H at an interstitial site in amorphous In-Ga-Zn oxide (In:Ga:Zn = 5:1:3 at. ratio), S3 (168-atom structural model); hybrid DFT (HSE06) (remark: a learned potential made the glass; not checked against measurements; the RPA puts such levels lower in energy; the trap may ionise in a larger cell); E_C − ε(+1/-1) with each charge state at its lowest-energy site: -1.07 eV
single N-for-O substitution in an amorphous oxide with cation composition In:Ga:Zn = 2:3:1, on the O site with neighbors Ga (1.88 Å), Ga (2.02 Å), Zn (2.12 Å) and In (2.22 Å) in the pristine host; DD-PBE0 (remark: a learned potential made the glass; not checked against measurements, and a related check on crystals missed; a single hole may be bound too weakly; one site in one model); donor ionization energy (+1/0): 1.85 eV; (0/−1) level's depth below the conduction band minimum: 1.68 eV; (+1/0) level relative to the valence band maximum: 1.89 eV; acceptor ionization energy (0/−1): 2.07 eV
interstitial oxygen in amorphous indium gallium oxide (In:Ga = 2:1), at a site where it rests at charge 0 as a peroxide ion, with O bonded to Ga at 2.02 Å, Ga at 2.02 Å, In at 2.30 Å, and O bonded to In at 2.20 Å, In at 2.21 Å; hybrid DFT (HSE06) (remark: a learned potential made the glass; not checked against measurements, and a related check on crystals missed; the RPA puts such levels lower in energy; one site in one model); (0/−2) level's depth below the conduction band minimum: 0.72 eV
interstitial O in amorphous In-Ga-Zn oxide (In:Ga:Zn = 2:1:2), at a site where it rests at charge 0 as a peroxide ion, with O bonded to Zn at 1.99 Å, Zn at 1.99 Å, and O bonded to Zn at 1.96 Å, In at 2.24 Å; hybrid DFT (HSE06) (remark: a learned potential made the glass; not checked against measurements, and a related check on crystals missed; the RPA puts such levels lower in energy; one site in one model); (0/−2) level's depth below the conduction band minimum: 0.55 eV